First-principles data

InN4Sc3 [C2/m, #12], ordered C2/m structure with 42% unlike-atom pairs by LAK (remark: doubtful: it includes the strain energy of another functional's geometry) → E_rel (reference: C2/m ordering, 46% unlike pairs) -7.348 meV atom⁻¹